Crystal & Symmetry & Case & Functional & Remark & Result \\
\hline
Y3Pd5 & Cmcm & neutral Pd vacancy, site 8g at 0.22 0.78 0.25, Pd-rich & DFT (r2SCAN) & - & unrelaxed defect formation energy 1.73 eV; total magnetic moment change ΔM 0.0 μB \\
zinc blende boron monoarsenide & - & S_i migration, charge state 0 & DFT (r2SCAN) & - & Em (3D) 1.01 eV \\
γ-elemental boron & - & substitutional Si atom, Wyckoff site 4g, x = 0.33, y = 0.98, z = 0, growth conditions minimizing the defect's E_form & r²SCAN with HSE06 band edges & further charges may be stable & E_form (EF at midgap) 1.26 eV \\
LiRbBr2(001) surface & Cmcm, orthorhombic & terminated by half a layer of Br over RbLiBr & r²SCAN+rVV10 & - & height of occupied surface states above the valence-band maximum (VBM) 0.60 eV; average surface stress (fxx + fyy)/2 (positive in tension) -0.1 N/m \\
Cd4MgTe5 & R3m, rhombohedral & Mg antisite on the Cd site, Wyckoff 3a (0, 0, 0.6), at the chemical potential limit that most favors the defect & r²SCAN+rVV10 with HSE06 band edges & - & defect formation energy of the 0 charge state for EF at the valence band edge 0.00 eV \\
ScBa2SbO6 & Fm-3m, cubic & W-on-Sb substitution & hybrid DFT (HSE06) & - & charge-state transition level (1+/0) referenced to the VBM 3.62 eV; charge-state transition level (1+/0) under the CBM 1.72 eV; charge-state transition level (0/1-) referenced to the VBM 4.12 eV; charge-state transition level (0/1-) under the CBM 1.22 eV; charge-state transition level (1-/2-) referenced to the VBM 4.62 eV; charge-state transition level (1-/2-) under the CBM 0.73 eV \\
aluminum orthotantalate (AlTaO4) & C2/m, monoclinic & Co-on-Ta substitution, optimal growth conditions for forming the defect & r²SCAN with HSE06 band edges & - & E_form (EF at midgap) 2.18 eV \\
In2EuP2(10-10) surface & P63/mmc, hexagonal & terminated by In (out of InP) over P (out of InP) and Eu & r²SCAN+rVV10 & - & average surface stress (fxx + fyy)/2 (positive in tension) 0.5 N/m \\
famatinite Cu3SbS4(102) surface & I-42m, tetragonal & terminated by S over Cu3SbS2 & DFT (r2SCAN) & - & E_surf 0.3 J m⁻² \\
SnFeF6(101) surface & P-1, triclinic & terminated by F over 2 F & r²SCAN+U & - & computed surface electronic gap 1.88 eV \\
Sn2BeMgAs4(001) surface & I-4, tetragonal & terminated by half a layer of As over BeSn, from the bulk band edges & r²SCAN+rVV10 & - & ionization energy 5.3 eV \\
YRbTe2(10-11) surface & P63/mmc, hexagonal & terminated by half a layer of Y over Rb & r²SCAN+rVV10 & - & out-of-plane displacement of outer yttrium atoms (positive away from the slab centre) -0.66 angstrom \\
Zr0.25Sc0.75B12 & Fm-3m & random alloy & DFT (r2SCAN) & - & alloy formation energy relative to the end members -1.6 meV/atom; alloy interaction parameter -0.114 eV per shared site; density 3.06 g/cm^3; (V − V_Vegard)/V_Vegard -0.3 % \\
FeSi2 & P4/mmm & dilute B solute on Si's site & DFT (r2SCAN) & with a chemical potential of -0.09 eV for the replaced atom & solution energy relative to the elemental solute 1.01 eV \\
indium gallium zinc oxide (InGaZnO4) & P2/m, monoclinic & pair made of a F interstitial defect and an Al-on-Ga substitution, ordered alloy & PBE0 & Al_Ga–F_i(+1) can rearrange into a lower defect; Al_Ga–F_i can rearrange into a lower defect; F_i(+1) can rearrange into a lower defect; F_i can rearrange into a lower defect & association energy (positive means attraction) for (Al_Ga-F_i)• formed from Al_Ga× + F_i• 0.21 eV \\
BaFeN2 & Cmce & (110) surface, ending in BaN over N, from the bulk band edges & DFT (r2SCAN) & - & ionization energy 3.1 eV \\